Simulation summary

r2SCAN+U gives RbPuV₂O₈ (space group C2/m) a site moments (Pu) of 2.74 μB.

r2SCAN gives Gd2Fe17N3 (space group R-3m) a site moments (Gd) of -7.07 μB and a site moments (N) of 0.07 μB.